Calculated properties

When thermal ALD of NbSi2 on Si-terminated NbSi2(10-12) using Nb(N(CH3)2)5 followed by SiH2I2 (doses: 10 Pa for 2 s then 100 Pa for 10 s, with 5 s purges) is calculated with a mean-field microkinetic model on rev-vdW-DF2 (worse than guessing on published processes) (remark: this model missed its lab check; growth from the precursor alone may be false; the model has no sink for the precursor's carbon, so any that stays limits growth; some by-products' volatility is assumed; saturation is unsure, as dense layers rebuild the surface; no growth of NbSi2, with solid Si3N4 favoured; that may be false, as this functional puts deposition too far uphill; not yet steady), the net Nb growth per cycle (100 °C) is 0.0050 atoms/nm².